CdBeS₂ [Pmc2₁], (100) face, CdS-terminated, with BeS beneath, from the bulk band edges by HSE06 -> electron affinity 2.8 eV
LaCuOTe [P4/nmm], (001) surface, ending in half a plane of Cu over Te, from the bulk band edges by HSE06 -> electron affinity 3.1 eV
zinc-blende BAs, (100) face, terminated by half a plane of As, with B beneath, from the bulk band edges by r²SCAN -> electron affinity 3.8 eV
Na₆MnO₄ [P6₃mc], (101̄0) face, Na-terminated, with 2 Na beneath, from the bulk band edges by HSE06 -> electron affinity 0.3 eV
CaLu2O4 [Pnma], (100) surface, ending in Ca over O, from the bulk band edges by r²SCAN -> electron affinity 0.4 eV
BaMgCoF₆ [C2/c], (111) face, F-terminated, with Co and F beneath, from the bulk band edges by HSE06 -> electron affinity 1.8 eV
ordered Sn₀.₇₅Ge₀.₂₅O₂ [Immm], (011) face, terminated by 2 O, with 2 Sn beneath, from the bulk band edges by r²SCAN -> electron affinity 6.6 eV
SrNdCuS₃ [Pnma], (101) face, Cu-terminated, with S and S beneath, from the bulk band edges by HSE06 (remark: 4f levels left out) -> electron affinity 4.2 eV
ordered Mg₀.₂₅Hg₀.₇₅Te [Pmn2₁], (100) face, MgHgTe₂-terminated, with Hg₂Te₂ beneath, from the bulk band edges by HSE06 -> electron affinity 4.6 eV
TlEuMo₂O₈ [P4/nnc], (201) face, terminated by O (out of Mo₂O₂), with Tl (out of TlEu), O, half a plane of Mo₂O₂, O, O, Eu (out of TlEu), O, O, O, Mo₂O (out of Mo₂O₂) and O beneath, from the bulk band edges by HSE06 -> electron affinity 5.3 eV
LiBS₂O₈ [Pc], (010) face, terminated by half a plane of O, with O, O, O, S, B, Li, O, S, 2 O, O, O, 2 O, S, O, Li, B, S, O, O, O, 2 O and O beneath, from the bulk band edges by HSE06 -> electron affinity 1.9 eV
SrV₄O₁₀ [P1̄], (001) face, O-terminated, with 2 O, 2 O, O and 4 V beneath, from the bulk band edges by r²SCAN+U -> electron affinity 4.7 eV